Computed values

monoclinic ordered HfTa0.5Nb0.5Si0.25Ge0.75 (C2) | OFR2 (remark: doubtful: it includes the strain energy of another functional's geometry) | excess enthalpy over a mechanical mixture of Immm Hf2TaNbGe2 and Immm Hf2TaNbSi2: -0.43 meV per atom